r2SCAN+rVV10 predicts that Ga2CuRbCl8 (P-3) has a CBM effective mass of 0.50 m_0.

DFT (r2SCAN) gives GaRhNb6 (Pm-3) an elastic constant C11 of 340 GPa, an elastic constant C12 of 118 GPa and an elastic constant C44 of 68.6 GPa.

r2SCAN+U predicts that FeCuLi2O4 (P2/m) has a m_h* along b of 0.96 m_0 and a m_h* along a of 4.3 m_0.

hybrid DFT (HSE06) gives In2BaF8 (C2/m) a theoretical min. direct gap of 6.13 eV and a theoretical energy gap including spin-orbit interaction of 6.14 eV.

DFT (r2SCAN) gives Fe5Si (Cmmm) a volume dependence of the magnetic moment, ∂ln m/∂ln V of 0.83 and a bulk modulus under hydrostatic loading of 160 GPa.

DFT (r2SCAN) gives Ti4CP2N (P-3m1) a density of electronic states at ε_F of 0.43 per eV per atom.

DFT (r2SCAN) predicts that IrRu (Pmma) has an unscreened plasma frequency of 8.12 eV, a square root of the mean-square Fermi velocity of 6.41 ×10⁵ m/s, a ρλ of 5.11 ×10⁻¹⁶ Ω m², a lowest plasma frequency ω_p of 7.87 eV, a highest plasma frequency ω_p in any direction of 8.39 eV and a best-axis ρλ of 4.74 ×10⁻¹⁶ Ω m².

DFT (r2SCAN) gives Mg5YLa6 (Cmmm) a d_NN(La–Mg) of 3.39 Å and a d_NN(La–Y) of 3.54 Å.